Relaxed structures from a DFT study of Fe in place of Zn at the 180° domain wall on (21-30) in wurtzite ZnO

They can include metastable forms and reference structures, such as a clean host or a free molecule. Learned potentials proposed many of the starting structures, and made any amorphous part.

The defect with the wall at one place (FeO108Zn107, charge +1, net moment 5 μB), relaxed in r2SCAN+rVV10:
216
Lattice="10.3901 0 0 0 8.5351 0 -0.0003 3.0373 28.6637" pbc="T T T"
O 2.838 0.241 0.382
O 8.036 0.241 0.386
Zn 4.866 0.253 0.406
Zn 10.063 0.253 0.404
O 0.242 2.065 0.748
Zn 2.27 2.049 0.763
Zn 7.464 2.048 0.766
O 5.436 2.064 0.75
O 2.836 5.736 1.457
Zn 4.861 5.739 1.481
O 8.033 5.735 1.459
Zn 10.058 5.738 1.48
O 0.263 7.562 1.792
Zn 2.237 7.558 1.788
O 5.458 7.562 1.793
Zn 7.432 7.557 1.79
O 2.859 2.683 2.502
Zn 4.831 2.683 2.502
O 8.055 2.683 2.503
Zn 10.026 2.683 2.501
O 0.262 4.507 2.856
Zn 2.235 4.512 2.851
O 5.457 4.508 2.856
Zn 7.429 4.511 2.852
O 2.857 8.172 3.551
Zn 4.828 8.175 3.56
O 8.052 8.172 3.552
Zn 10.023 8.174 3.56
O 0.26 1.465 3.91
Zn 2.231 1.462 3.914
O 5.455 1.465 3.911
Zn 7.427 1.462 3.915
O 2.857 5.12 4.613
Zn 4.828 5.12 4.619
O 8.053 5.121 4.612
Zn 10.023 5.12 4.618
O 0.26 6.95 4.961
O 5.455 6.95 4.96
Zn 2.233 6.951 4.959
Zn 7.428 6.95 4.959
O 2.857 2.072 5.674
Zn 4.83 2.071 5.674
O 8.053 2.072 5.673
Zn 10.026 2.071 5.674
O 0.259 3.901 6.022
Zn 2.23 3.901 6.014
O 5.454 3.901 6.022
Zn 7.425 3.901 6.013
O 2.856 7.556 6.724
Zn 4.827 7.56 6.718
O 8.052 7.557 6.723
Zn 10.023 7.56 6.719
O 0.258 0.85 7.083
Zn 2.228 0.847 7.073
O 5.453 0.85 7.083
Zn 7.424 0.847 7.071
O 2.857 4.515 7.779
Zn 4.829 4.511 7.781
O 8.053 4.514 7.777
Zn 10.025 4.511 7.781
O 0.26 6.338 8.133
Zn 2.231 6.339 8.132
O 5.454 6.338 8.132
Zn 7.426 6.339 8.13
O 2.858 1.46 8.841
Zn 4.831 1.465 8.844
O 8.054 1.46 8.839
Zn 10.028 1.465 8.845
O 0.236 3.287 9.177
Zn 2.262 3.284 9.155
O 5.431 3.287 9.176
Zn 7.455 3.283 9.15
O 2.835 6.958 9.886
Zn 4.863 6.974 9.869
O 8.033 6.958 9.882
Zn 10.06 6.974 9.87
Zn 2.267 8.77 10.229
O 5.434 8.782 10.249
Zn 7.461 8.769 10.224
O 0.239 8.782 10.251
Zn 0.272 3.91 11.027
O 2.301 3.896 11.032
Zn 5.467 3.911 11.026
O 7.497 3.895 11.027
Zn 2.873 5.704 11.387
O 4.901 5.721 11.393
Zn 8.067 5.703 11.38
O 10.097 5.721 11.397
Zn 0.285 9.394 12.104
O 2.311 9.389 12.104
Zn 5.48 9.396 12.102
O 7.508 9.388 12.098
Zn 2.917 2.675 12.409
O 4.89 2.685 12.44
Zn 8.11 2.674 12.402
O 10.085 2.684 12.442
Zn 0.33 6.343 13.121
Zn 5.524 6.345 13.119
O 7.497 6.34 13.142
O 2.3 6.34 13.152
Zn 2.929 8.169 13.476
O 4.901 8.167 13.505
Zn 8.124 8.167 13.468
O 10.097 8.166 13.511
Zn 0.351 3.295 14.177
O 2.318 3.294 14.201
Zn 5.54 3.298 14.18
O 7.511 3.292 14.191
Zn 2.952 5.118 14.533
Zn 8.139 5.116 14.522
O 4.92 5.125 14.556
O 10.112 5.12 14.564
Zn 0.356 8.785 15.243
Zn 5.552 8.782 15.242
O 2.325 8.778 15.264
O 7.523 8.777 15.255
Zn 2.96 2.071 15.584
O 4.931 2.077 15.608
Zn 8.147 2.071 15.573
O 10.123 2.084 15.614
O 2.337 5.729 16.321
Zn 5.568 5.734 16.291
O 7.546 5.728 16.308
Zn 0.376 5.751 16.273
Zn 2.978 7.562 16.646
Zn 8.158 7.563 16.64
O 4.945 7.558 16.667
O 10.133 7.559 16.674
Zn 0.383 2.661 17.347
O 2.345 2.684 17.372
Zn 5.576 2.679 17.351
O 7.555 2.683 17.36
Zn 2.999 4.501 17.681
O 4.953 4.513 17.724
Zn 8.146 4.507 17.692
O 10.17 4.534 17.779
Zn 0.389 8.19 18.399
O 2.35 8.161 18.424
Zn 5.582 8.169 18.413
O 7.56 8.165 18.421
Zn 2.993 9.994 18.764
O 4.961 9.997 18.771
Zn 8.165 9.998 18.764
O 10.145 10.002 18.778
Fe 0.386 5.125 19.473
O 2.284 5.119 19.471
Zn 5.598 5.12 19.472
O 7.579 5.118 19.47
O 4.958 6.941 19.825
O 10.174 6.891 19.815
Zn 3.004 6.971 19.83
Zn 8.151 6.957 19.829
Zn 0.394 10.59 20.534
O 2.355 10.61 20.523
Zn 5.581 10.604 20.534
O 7.559 10.609 20.528
O 10.172 3.946 20.827
Zn 3.002 3.886 20.897
O 4.956 3.906 20.871
Zn 8.15 3.894 20.891
Zn 0.384 7.574 21.62
O 2.346 7.553 21.573
Zn 5.577 7.56 21.599
O 7.556 7.556 21.579
Zn 2.979 9.386 21.947
O 4.948 9.387 21.931
O 10.136 9.394 21.924
Zn 8.157 9.389 21.955
O 2.34 4.51 22.621
O 7.547 4.506 22.631
Zn 0.379 4.52 22.676
Zn 5.569 4.51 22.654
Zn 2.973 6.338 23.006
O 4.941 6.337 22.985
Zn 8.153 6.338 23.013
O 10.128 6.34 22.978
Zn 0.36 9.992 23.719
O 2.33 9.991 23.687
Zn 5.55 9.993 23.717
O 7.524 9.99 23.697
O 4.926 3.291 24.036
O 10.118 3.289 24.024
Zn 2.958 3.285 24.051
Zn 8.144 3.282 24.061
O 2.318 6.94 24.741
O 7.514 6.941 24.75
Zn 0.349 6.948 24.768
Zn 5.543 6.948 24.769
Zn 2.943 8.768 25.114
O 4.912 8.773 25.102
Zn 8.137 8.767 25.12
O 10.108 8.772 25.097
Zn 0.332 3.894 25.822
O 2.303 3.897 25.787
Zn 5.526 3.897 25.825
O 7.499 3.898 25.796
O 10.095 5.721 26.148
Zn 2.928 5.721 26.176
O 4.899 5.724 26.153
Zn 8.123 5.72 26.181
Zn 0.319 9.386 26.89
O 2.292 9.378 26.856
Zn 5.513 9.387 26.89
O 7.487 9.377 26.861
Zn 2.884 11.203 27.19
O 4.91 11.209 27.195
Zn 8.076 11.201 27.196
O 10.104 11.208 27.191
O 2.306 6.341 27.903
O 7.502 6.34 27.908
Zn 0.277 6.357 27.912
Zn 5.472 6.358 27.915
Zn 2.872 8.152 28.268
O 4.901 8.165 28.268
Zn 8.066 8.151 28.271
O 10.096 8.165 28.266

The defect with the wall at one place (FeO108Zn107, charge +1, net moment 5 μB), relaxed in r2SCAN+rVV10:
216
Lattice="10.3901 0 0 0 8.5351 0 -0.0003 3.0373 28.6637" pbc="T T T"
O 2.887 0.243 0.394
O 8.082 0.243 0.399
Zn 4.917 0.257 0.393
Zn 10.111 0.257 0.394
Zn 2.318 2.05 0.746
O 0.288 2.068 0.764
O 5.482 2.068 0.76
Zn 7.511 2.051 0.753
O 2.878 5.735 1.465
Zn 4.906 5.743 1.468
O 8.074 5.736 1.471
Zn 10.101 5.742 1.47
O 0.301 7.566 1.808
Zn 2.275 7.556 1.769
O 5.496 7.567 1.806
Zn 7.469 7.557 1.776
O 2.89 2.686 2.509
Zn 4.862 2.691 2.486
O 8.086 2.686 2.518
Zn 10.057 2.689 2.488
Zn 2.263 4.513 2.834
Zn 7.458 4.515 2.842
O 0.29 4.513 2.876
O 5.486 4.513 2.871
Zn 4.847 8.179 3.547
Zn 10.036 8.177 3.544
O 2.877 8.173 3.558
O 8.069 8.174 3.567
O 0.275 1.466 3.931
Zn 2.249 1.461 3.888
O 5.468 1.471 3.922
Zn 7.437 1.464 3.9
O 2.865 5.123 4.621
Zn 4.837 5.128 4.608
O 8.063 5.124 4.631
Zn 10.032 5.131 4.609
Zn 2.242 6.952 4.939
O 0.266 6.965 4.981
O 5.458 6.957 4.974
Zn 7.429 6.952 4.95
Zn 10.014 2.096 5.641
O 2.842 2.073 5.675
Zn 4.821 2.08 5.658
O 8.052 2.075 5.688
O 0.256 3.905 6.04
Zn 2.231 3.908 6.006
O 5.443 3.904 6.033
Zn 7.412 3.908 6.012
Zn 10.007 7.542 6.715
O 2.834 7.564 6.727
Zn 4.814 7.559 6.717
O 8.045 7.566 6.739
Zn 7.39 0.847 7.05
O 0.221 0.88 7.147
Zn 2.244 0.853 7.06
O 5.435 0.859 7.091
O 2.829 4.51 7.787
Zn 4.808 4.515 7.779
O 8.039 4.508 7.791
Zn 10.001 4.536 7.764
O 0.245 6.347 8.146
Zn 2.224 6.343 8.13
O 5.428 6.343 8.138
Zn 7.396 6.341 8.13
O 2.811 1.465 8.836
Zn 4.792 1.468 8.839
O 8.103 1.466 8.838
Fe 10.002 1.472 8.84
O 0.215 3.237 9.181
Zn 2.238 3.303 9.195
O 5.431 3.288 9.192
Zn 7.385 3.318 9.197
Zn 9.995 6.936 9.9
O 2.83 6.955 9.894
Zn 4.809 6.951 9.901
O 8.035 6.958 9.89
O 0.218 8.828 10.193
O 5.432 8.788 10.238
Zn 2.241 8.775 10.258
Zn 7.386 8.767 10.265
O 2.834 3.903 10.945
O 8.044 3.901 10.94
Zn 4.812 3.907 10.966
Zn 10.006 3.922 10.985
O 0.253 5.743 11.291
Zn 2.231 5.735 11.322
O 5.441 5.734 11.298
Zn 7.41 5.733 11.314
O 2.841 9.389 11.997
Zn 4.819 9.394 12.021
O 8.049 9.394 11.988
Zn 10.011 9.402 12.041
O 0.259 2.688 12.345
Zn 2.235 2.685 12.38
O 5.448 2.685 12.353
Zn 7.416 2.687 12.372
O 2.864 6.338 13.063
Zn 4.838 6.342 13.084
O 8.057 6.34 13.054
Zn 10.027 6.339 13.085
O 0.269 8.172 13.391
Zn 2.243 8.165 13.428
O 5.462 8.174 13.402
Zn 7.431 8.169 13.417
O 2.873 3.289 14.116
Zn 4.844 3.296 14.136
O 8.069 3.289 14.108
Zn 10.038 3.296 14.135
O 0.279 5.12 14.464
Zn 2.25 5.115 14.488
O 5.475 5.121 14.468
Zn 7.443 5.116 14.481
O 2.887 8.781 15.163
Zn 4.86 8.781 15.191
O 8.083 8.78 15.154
Zn 10.054 8.778 15.188
O 0.291 2.07 15.516
Zn 2.263 2.069 15.548
O 5.487 2.072 15.52
Zn 7.458 2.069 15.543
O 2.898 5.726 16.228
O 8.092 5.726 16.224
Zn 4.872 5.736 16.257
Zn 10.066 5.735 16.256
Zn 2.309 7.55 16.564
O 0.28 7.557 16.558
O 5.475 7.557 16.562
Zn 7.501 7.551 16.558
O 2.882 2.688 17.275
Zn 4.912 2.706 17.283
O 8.077 2.689 17.271
Zn 10.106 2.706 17.28
O 0.287 4.513 17.633
Zn 2.317 4.5 17.639
O 5.482 4.514 17.635
Zn 7.511 4.501 17.636
Zn 0.32 8.174 18.434
O 2.347 8.162 18.417
Zn 5.517 8.174 18.436
O 7.545 8.162 18.413
Zn 2.918 9.969 18.797
O 4.945 9.985 18.781
Zn 8.113 9.97 18.794
O 10.141 9.985 18.779
Zn 0.325 5.124 19.51
O 2.349 5.121 19.491
Zn 5.521 5.125 19.511
O 7.546 5.121 19.488
Zn 2.95 6.943 19.821
O 4.924 6.948 19.823
Zn 8.145 6.944 19.819
O 10.118 6.949 19.822
Zn 0.355 10.604 20.532
O 2.327 10.604 20.534
Zn 5.551 10.604 20.533
O 7.522 10.604 20.532
Zn 2.952 3.897 20.883
O 4.924 3.894 20.887
Zn 8.147 3.897 20.882
O 10.119 3.894 20.887
Zn 0.358 7.56 21.59
O 2.329 7.558 21.583
Zn 5.554 7.56 21.591
O 7.524 7.558 21.582
Zn 2.954 9.383 21.946
O 4.926 9.386 21.942
Zn 8.149 9.383 21.945
O 10.121 9.386 21.942
Zn 0.358 4.506 22.649
O 2.328 4.506 22.644
Zn 5.553 4.506 22.649
O 7.523 4.506 22.643
Zn 2.953 6.336 22.989
O 4.925 6.335 22.991
Zn 8.148 6.336 22.989
O 10.12 6.336 22.991
Zn 0.355 9.992 23.704
O 2.328 9.992 23.704
Zn 5.55 9.992 23.704
O 7.523 9.992 23.704
Zn 2.956 3.286 24.044
Zn 8.151 3.287 24.045
O 4.926 3.287 24.052
O 10.121 3.287 24.052
Zn 0.358 6.945 24.749
Zn 5.553 6.945 24.749
O 2.329 6.942 24.753
O 7.525 6.942 24.754
Zn 2.957 8.767 25.102
O 4.928 8.77 25.113
Zn 8.152 8.768 25.103
O 10.123 8.77 25.113
Zn 0.356 3.896 25.812
O 2.328 3.899 25.808
Zn 5.552 3.896 25.811
O 7.524 3.899 25.809
Zn 2.955 5.724 26.16
O 4.927 5.724 26.163
Zn 8.15 5.724 26.162
O 10.122 5.724 26.164
Zn 0.354 9.385 26.875
O 2.328 9.38 26.87
Zn 5.551 9.385 26.873
O 7.524 9.38 26.872
Zn 2.926 11.203 27.181
O 4.951 11.207 27.206
Zn 8.12 11.205 27.185
O 10.145 11.207 27.207
O 2.349 6.343 27.913
O 7.547 6.343 27.917
Zn 0.322 6.359 27.901
Zn 5.519 6.359 27.899
Zn 2.922 8.154 28.255
O 4.949 8.166 28.279
Zn 8.115 8.155 28.259
O 10.143 8.167 28.281

The defect with the wall at one place (FeO108Zn107, charge +1, net moment 5 μB), relaxed in r2SCAN+rVV10:
216
Lattice="10.3901 0 0 0 8.5351 0 -0.0003 3.0373 28.6637" pbc="T T T"
O 2.858 0.244 0.388
O 8.054 0.244 0.388
Zn 4.886 0.253 0.396
Zn 10.082 0.253 0.397
O 0.261 2.064 0.752
Zn 2.289 2.052 0.756
O 5.455 2.063 0.752
Zn 7.484 2.052 0.756
O 2.857 5.738 1.461
Zn 4.883 5.74 1.471
O 8.053 5.738 1.461
Zn 10.079 5.739 1.472
O 0.282 7.563 1.796
Zn 2.256 7.559 1.781
O 5.478 7.564 1.795
Zn 7.451 7.559 1.78
O 2.878 2.685 2.505
Zn 4.85 2.684 2.493
O 8.074 2.685 2.504
Zn 10.046 2.684 2.494
Zn 2.254 4.513 2.844
Zn 7.449 4.513 2.842
O 0.282 4.509 2.86
O 5.477 4.509 2.859
O 2.876 8.174 3.556
Zn 4.847 8.176 3.551
O 8.072 8.173 3.554
Zn 10.042 8.176 3.553
O 0.279 1.466 3.915
Zn 2.25 1.464 3.906
O 5.474 1.467 3.914
Zn 7.445 1.463 3.903
O 2.876 5.121 4.617
Zn 4.846 5.122 4.61
O 8.072 5.121 4.614
Zn 10.042 5.121 4.612
Zn 7.446 6.951 4.948
O 0.278 6.951 4.965
Zn 2.251 6.951 4.951
O 5.474 6.951 4.963
O 2.875 2.073 5.677
Zn 4.848 2.074 5.665
O 8.071 2.073 5.673
Zn 10.043 2.073 5.666
O 0.277 3.903 6.029
Zn 2.248 3.902 6.008
O 5.47 3.904 6.026
Zn 7.441 3.902 6.002
O 2.873 7.556 6.727
Zn 4.844 7.562 6.71
O 8.07 7.557 6.723
Zn 10.041 7.561 6.712
Zn 2.247 0.847 7.064
Zn 7.437 0.846 7.057
O 0.276 0.852 7.087
O 5.467 0.852 7.086
O 2.872 4.513 7.786
Zn 4.845 4.514 7.776
O 8.071 4.516 7.775
Zn 10.041 4.516 7.776
O 0.277 6.343 8.142
Zn 2.249 6.34 8.126
O 5.468 6.341 8.135
Zn 7.439 6.339 8.117
O 2.871 1.458 8.847
Zn 4.846 1.468 8.839
O 8.068 1.458 8.834
Zn 10.039 1.468 8.833
Zn 2.276 3.281 9.148
Zn 7.47 3.28 9.133
O 0.246 3.29 9.19
O 5.448 3.29 9.181
O 2.851 6.956 9.891
Zn 4.88 6.981 9.865
O 8.047 6.955 9.879
Zn 10.07 6.985 9.865
Zn 2.281 8.767 10.225
Zn 7.474 8.766 10.21
O 0.247 8.796 10.262
O 5.45 8.788 10.254
Zn 0.294 3.935 11.013
O 2.313 3.891 11.041
Zn 5.499 3.916 11.022
O 7.538 3.888 11.021
Zn 2.904 5.699 11.381
O 4.931 5.722 11.392
Zn 8.077 5.707 11.373
O 10.112 5.729 11.403
Zn 0.304 9.38 12.109
O 2.321 9.389 12.109
Zn 5.513 9.395 12.105
O 7.55 9.386 12.09
Zn 2.962 2.661 12.385
O 4.918 2.689 12.443
Zn 8.11 2.671 12.399
O 10.135 2.711 12.503
O 2.32 6.331 13.144
Zn 5.548 6.345 13.123
O 7.525 6.334 13.141
Zn 0.359 6.366 13.111
Zn 2.96 8.162 13.479
O 4.929 8.168 13.499
Zn 8.133 8.165 13.481
O 10.112 8.169 13.514
Fe 0.365 3.301 14.197
O 2.261 3.29 14.188
Zn 5.576 3.3 14.192
O 7.554 3.289 14.185
Zn 2.981 5.138 14.549
O 4.934 5.117 14.544
Zn 8.132 5.125 14.546
O 10.153 5.065 14.535
O 2.336 8.78 15.245
Zn 0.376 8.766 15.264
Zn 5.563 8.778 15.259
O 7.54 8.779 15.251
O 10.152 2.12 15.549
Zn 2.984 2.056 15.614
O 4.939 2.081 15.589
Zn 8.127 2.067 15.608
Zn 0.371 5.746 16.338
O 2.331 5.724 16.292
Zn 5.563 5.732 16.314
O 7.541 5.727 16.296
O 10.123 7.564 16.647
Zn 2.967 7.557 16.665
O 4.935 7.558 16.652
Zn 8.145 7.559 16.674
O 2.33 2.681 17.341
Zn 0.369 2.693 17.399
Zn 5.56 2.683 17.373
O 7.538 2.678 17.352
Zn 2.965 4.511 17.723
O 4.934 4.511 17.704
Zn 8.144 4.511 17.73
O 10.12 4.512 17.698
Zn 0.357 8.164 18.436
O 2.326 8.165 18.405
Zn 5.547 8.167 18.433
O 7.519 8.165 18.415
O 10.115 9.995 18.747
Zn 2.952 9.994 18.776
O 4.923 9.998 18.758
Zn 8.139 9.991 18.787
Zn 0.348 5.119 19.488
O 2.319 5.117 19.459
Zn 5.542 5.12 19.487
O 7.515 5.117 19.468
Zn 2.943 6.946 19.835
O 4.914 6.947 19.82
Zn 8.136 6.945 19.842
O 10.109 6.945 19.816
Zn 0.341 10.6 20.539
O 2.312 10.603 20.515
Zn 5.535 10.604 20.541
O 7.509 10.603 20.525
Zn 2.937 3.897 20.887
O 4.908 3.897 20.872
Zn 8.132 3.897 20.893
O 10.104 3.894 20.868
Zn 0.337 7.554 21.597
O 2.308 7.555 21.577
Zn 5.531 7.556 21.598
O 7.503 7.556 21.583
Zn 2.932 9.385 21.944
O 4.904 9.385 21.932
O 10.099 9.383 21.928
Zn 8.126 9.384 21.951
Zn 0.333 4.504 22.646
O 2.304 4.506 22.63
Zn 5.527 4.506 22.648
O 7.499 4.507 22.635
Zn 2.929 6.335 22.999
O 4.901 6.334 22.988
Zn 8.124 6.334 23.003
O 10.096 6.332 22.986
Zn 0.328 9.991 23.706
O 2.301 9.992 23.692
Zn 5.523 9.992 23.708
O 7.496 9.992 23.697
Zn 2.928 3.286 24.047
O 4.898 3.287 24.041
Zn 8.123 3.286 24.05
O 10.094 3.286 24.039
O 2.3 6.942 24.748
Zn 0.33 6.944 24.756
Zn 5.524 6.945 24.757
O 7.495 6.942 24.751
Zn 2.927 8.768 25.106
O 4.897 8.77 25.104
Zn 8.123 8.768 25.109
O 10.093 8.77 25.102
Zn 0.325 3.894 25.813
O 2.297 3.899 25.798
Zn 5.519 3.895 25.814
O 7.491 3.899 25.8
Zn 2.924 5.723 26.168
O 4.895 5.722 26.157
Zn 8.119 5.723 26.169
O 10.09 5.722 26.156
Zn 0.322 9.384 26.877
O 2.296 9.38 26.862
Zn 5.517 9.385 26.878
O 7.491 9.38 26.864
Zn 2.889 11.204 27.187
O 4.915 11.206 27.197
Zn 8.085 11.205 27.188
O 10.111 11.206 27.197
O 2.318 6.344 27.909
O 7.512 6.344 27.91
Zn 0.29 6.356 27.905
Zn 5.484 6.356 27.905
Zn 2.887 8.156 28.262
O 4.915 8.165 28.27
Zn 8.083 8.155 28.262
O 10.111 8.164 28.27

The defect with the wall at one place (FeO108Zn107, charge +1, net moment 5 μB), relaxed in r2SCAN+rVV10:
216
Lattice="10.3901 0 0 0 8.5351 0 -0.0003 3.0373 28.6637" pbc="T T T"
O 2.862 0.244 0.39
O 8.058 0.244 0.39
Zn 4.89 0.252 0.397
Zn 10.086 0.253 0.397
O 0.266 2.063 0.75
O 5.46 2.063 0.75
Zn 2.294 2.053 0.754
Zn 7.488 2.052 0.754
O 2.863 5.737 1.463
Zn 4.889 5.739 1.473
O 8.059 5.737 1.463
Zn 10.085 5.738 1.473
O 0.288 7.563 1.796
Zn 2.262 7.559 1.783
O 5.483 7.563 1.796
Zn 7.457 7.558 1.782
O 2.885 2.687 2.502
Zn 4.857 2.686 2.491
O 8.081 2.687 2.501
Zn 10.053 2.686 2.491
Zn 2.262 4.514 2.848
Zn 7.457 4.514 2.847
O 0.29 4.509 2.862
O 5.485 4.509 2.861
O 2.885 8.173 3.557
Zn 4.855 8.174 3.553
O 8.08 8.172 3.555
Zn 10.05 8.174 3.554
O 0.288 1.466 3.91
Zn 2.259 1.464 3.902
O 5.483 1.466 3.909
Zn 7.454 1.464 3.9
O 2.885 5.121 4.62
Zn 4.856 5.122 4.613
O 8.081 5.121 4.619
Zn 10.052 5.122 4.614
O 0.288 6.951 4.968
Zn 2.261 6.952 4.953
O 5.483 6.952 4.966
Zn 7.456 6.951 4.952
O 2.885 2.075 5.671
Zn 4.857 2.074 5.658
O 8.081 2.075 5.668
Zn 10.053 2.074 5.659
O 0.288 3.901 6.032
Zn 2.26 3.902 6.015
O 5.482 3.901 6.028
Zn 7.454 3.902 6.012
O 2.883 7.559 6.731
Zn 4.856 7.559 6.717
O 8.08 7.558 6.728
Zn 10.053 7.558 6.719
O 0.286 0.854 7.08
Zn 2.258 0.853 7.059
O 5.479 0.855 7.079
Zn 7.449 0.851 7.053
O 2.88 4.509 7.792
Zn 4.852 4.514 7.771
O 8.079 4.508 7.788
Zn 10.049 4.516 7.773
O 0.284 6.341 8.147
Zn 2.255 6.337 8.119
O 5.475 6.34 8.142
Zn 7.444 6.335 8.112
O 2.88 1.464 8.839
Zn 4.852 1.463 8.827
O 8.075 1.466 8.829
Zn 10.045 1.465 8.821
O 0.284 3.289 9.204
Zn 2.257 3.288 9.184
O 5.476 3.291 9.197
Zn 7.445 3.286 9.174
O 2.877 6.949 9.904
O 8.077 6.943 9.891
Zn 4.853 6.956 9.894
Zn 10.048 6.962 9.893
O 0.249 8.79 10.245
Zn 2.279 8.771 10.206
O 5.454 8.778 10.234
Zn 7.475 8.764 10.189
Zn 4.882 3.934 10.921
O 8.068 3.901 10.941
Zn 10.073 3.947 10.909
O 2.852 3.907 10.953
O 0.254 5.742 11.316
Zn 2.288 5.722 11.281
O 5.462 5.736 11.305
Zn 7.484 5.72 11.27
Zn 0.291 9.386 12.086
O 2.311 9.381 12.096
Zn 5.499 9.394 12.08
O 7.54 9.381 12.073
Zn 2.922 2.636 12.427
Zn 8.047 2.658 12.423
O 4.932 2.675 12.453
O 10.147 2.704 12.509
O 7.55 6.332 13.146
O 2.325 6.334 13.16
Zn 5.514 6.349 13.159
Zn 0.31 6.375 13.156
Zn 2.949 8.155 13.47
O 4.92 8.171 13.489
Zn 8.121 8.162 13.469
O 10.101 8.182 13.505
Fe 0.352 3.299 14.188
O 2.252 3.29 14.193
Zn 5.559 3.296 14.187
O 7.539 3.289 14.19
Zn 2.968 5.141 14.545
O 4.923 5.114 14.548
Zn 8.119 5.126 14.543
O 10.14 5.063 14.538
O 2.328 8.784 15.239
O 7.53 8.781 15.243
Zn 0.368 8.773 15.258
Zn 5.554 8.782 15.252
Zn 2.977 2.054 15.623
O 4.93 2.082 15.594
Zn 8.119 2.064 15.611
O 10.142 2.123 15.551
Zn 0.364 5.747 16.344
O 2.323 5.723 16.295
Zn 5.556 5.732 16.32
O 7.532 5.725 16.298
O 4.926 7.56 16.645
O 10.114 7.567 16.64
Zn 2.957 7.558 16.659
Zn 8.136 7.56 16.666
O 2.321 2.683 17.345
Zn 0.359 2.694 17.398
Zn 5.552 2.683 17.376
O 7.53 2.678 17.354
Zn 2.957 4.511 17.725
O 4.925 4.511 17.707
Zn 8.135 4.511 17.732
O 10.111 4.513 17.7
Zn 0.349 8.164 18.431
O 2.318 8.165 18.401
Zn 5.538 8.167 18.428
O 7.511 8.164 18.41
O 10.107 9.995 18.747
Zn 2.944 9.992 18.778
O 4.915 9.997 18.759
Zn 8.131 9.989 18.787
Zn 0.341 5.12 19.49
O 2.311 5.117 19.462
Zn 5.535 5.12 19.49
O 7.507 5.118 19.47
Zn 2.936 6.948 19.833
O 4.907 6.948 19.817
Zn 8.128 6.947 19.839
O 10.101 6.947 19.813
Zn 0.334 10.6 20.539
O 2.305 10.602 20.516
Zn 5.529 10.603 20.542
O 7.502 10.603 20.525
Zn 2.93 3.897 20.888
O 4.902 3.897 20.873
Zn 8.126 3.896 20.893
O 10.098 3.894 20.868
Zn 0.331 7.555 21.594
O 2.302 7.556 21.576
Zn 5.525 7.557 21.595
O 7.497 7.556 21.581
Zn 2.926 9.385 21.945
O 4.898 9.385 21.933
O 10.093 9.383 21.928
Zn 8.12 9.383 21.951
Zn 0.328 4.504 22.646
O 2.299 4.506 22.632
Zn 5.522 4.506 22.648
O 7.494 4.507 22.636
Zn 2.925 6.335 22.997
O 4.896 6.335 22.987
Zn 8.119 6.335 23.001
O 10.092 6.333 22.985
Zn 0.325 9.991 23.706
O 2.297 9.992 23.693
Zn 5.519 9.992 23.709
O 7.493 9.992 23.698
Zn 2.925 3.286 24.047
O 4.895 3.287 24.042
O 10.091 3.286 24.04
Zn 8.12 3.286 24.05
O 2.298 6.942 24.747
O 7.493 6.943 24.75
Zn 0.327 6.944 24.754
Zn 5.522 6.945 24.755
Zn 2.925 8.769 25.107
O 4.896 8.77 25.105
Zn 8.121 8.768 25.109
O 10.092 8.77 25.103
Zn 0.324 3.894 25.813
O 2.296 3.899 25.799
Zn 5.518 3.895 25.814
O 7.491 3.899 25.801
Zn 2.924 5.724 26.166
O 4.895 5.723 26.156
Zn 8.119 5.723 26.167
O 10.09 5.722 26.155
Zn 0.323 9.384 26.877
O 2.296 9.38 26.864
Zn 5.518 9.385 26.878
O 7.492 9.38 26.866
Zn 2.89 11.205 27.188
O 4.916 11.206 27.197
Zn 8.086 11.205 27.189
O 10.112 11.206 27.197
O 2.32 6.346 27.908
O 7.515 6.345 27.908
Zn 0.292 6.356 27.903
Zn 5.486 6.357 27.904
Zn 2.89 8.156 28.263
O 4.918 8.165 28.271
Zn 8.085 8.155 28.264
O 10.114 8.164 28.271
